DFT results

[Fe(C3H4N2)2(H2O)4]²⁺ dissolved in water, octahedral, quintet, ligand bound by 2 ring N, protonated at ring N ×2; ligand, in any protonation state: pyrazole / B3LYP-D4/C-PCM with no outer waters / Fe–N_ring bond distance 2.124 angstrom / shortest bond distance between iron and an aqua ligand 2.175 angstrom / d_max(Fe–OH2) 2.236 angstrom